Rh(CH2CHCH2)3 + Si2H6 → RhH(CH2CHCH2)2 + CH2CHCH2SiH2SiH3 (gas-phase ligand exchange) was studied in PW6B95-D3(BJ)//ωB97X-D3(BJ) (remark: not checked against measurements; part of the path wasn't followed, so the barrier may be higher), where its enthalpy of the singlet transition state relative to the separated reactants at 298 K equals 95.0 kJ mol⁻¹. A surface Ru atom (bonded to 9 Ru, and to Cl of the adsorbate; 1.2 Å below the adsorbate-free surface's top heavy atom) beside intact adsorbed SiH2Cl2 on O-precovered Ru(0001) (0.25 ML, hcp sites, 2×2) (surface coverage 0.99 nm⁻²) was studied in RPBE ΔSCF on r2SCAN+rVV10 geometries (remark: its lab check passed, but had no case like this; at best metastable, as a reacted form is lower), where its Ru 3d5/2 XPS peak position on a Fermi-referenced binding-energy scale calibrated with one measured line equals 279.62 eV and its Ru 3d5/2 BE shift from the substrate signal equals -0.37 eV. the gas-phase dissociative electron attachment e⁻ + HfCp2Cl → HfCpCl⁻ + Cp was studied in ωB97M-V//ωB97X-D3(BJ) (remark: not checked against measurements), where its thermodynamic energy threshold E_thr at 0 K equals 3.91 eV. Within DFT (r2SCAN), O interstitial in amorphous In-Ga-O (In:Ga = 1:5) (at a site where it rests at charge 0 as a peroxide ion, with O bonded to Ga at 1.85 Å, Ga at 2.34 Å, and O bonded to Ga at 1.96 Å, In at 2.18 Å, Fermi level at the conduction band minimum, against ½O2) (remark: a learned potential made the glass; not checked against measurements, and a related check on crystals missed; a single hole may be bound too weakly; one site in one model; includes a lasting rearrangement of the glass) is found to have a defect formation energy E^f[X^q] for q = -1 of -0.30 eV. Within PBEsol (partly with r2SCAN force constants) + T-matrix and Boltzmann transport, Ba_C in cubic diamond (C) (neutral, defect concentration 1 × 10²⁰ cm⁻³) (remark: the same calculation in r2SCAN missed its lab check; from a small supercell, whose images affect the defect strongly) is found to have a mean phonon-defect scattering rate at 4 THz (mass perturbation only) of 11 ns⁻¹, a mean phonon-defect scattering rate at 6 THz (mass perturbation only) of 340 ns⁻¹, a mean phonon-defect scattering rate at 8 THz (mass perturbation only) of 530 ns⁻¹, a mean phonon-defect scattering rate at 12 THz (mass perturbation only) of 86 ns⁻¹, a mean phonon-defect scattering rate at 16 THz (mass perturbation only) of 57 ns⁻¹ and a mean phonon-defect scattering rate at 24 THz (mass perturbation only) of 80 ns⁻¹. The P_Si–Ti_Si pair in beta-Si3N4 (charge +1, C1 symmetry, atom: the defect's P, with 4 N as neighbours) was studied in HSE06 at r2SCAN's lattice, where its Einstein wavenumber ν̃_E in the stiffest direction with the remaining atoms held fixed equals 677 1/cm. Within r2SCAN-D4//PBE0-D3(BJ), the gas-phase reaction SiMe3(OMe) + NH3 → SiMe2(NH2)(OMe) + CH4 (remark: not checked against measurements; the barrier from the reactants' complex may be much higher) is found to have a one-step barrier height in enthalpy at 298 K with respect to the free reactants of 184.6 kJ mol⁻¹. The ligand transfer F* + AlH(CH3)2 → H* + AlF(CH3)2, which hands H to the added Al atom (originally bonded to 5 F) on α-AlF3(01-12) with one extra AlF3 formula unit (surface area of 1.92 nm² per cell) was studied in ωB97M-V//r2SCAN+rVV10 (remark: r2SCAN+rVV10 missed its lab check on barriers; a lower path may exist; no saddle was found; the barrier may be largely the molecule's release from another site), where its activation barrier relative to the adsorbed state equals 2.15 eV.